## BiCo6InN2 in P4/mmm
r2SCAN results
net magnetic moment μ: 0.6 Bohr magnetons per atom

## cubic MnSi in F-43m
PBE results
net magnetic moment μ: 1.3 Bohr magnetons per atom
experiment: MnSi (B20, P213): saturation moment per atom 0.2 μB (spontaneous moment per Mn; helimagnetic in zero field)

## RuOs in Cmmm
PBE results
net magnetic moment μ: 0.5 Bohr magnetons per atom

## IrWO5 in Amm2
PBE results
net magnetic moment μ: 0.0 Bohr magnetons per atom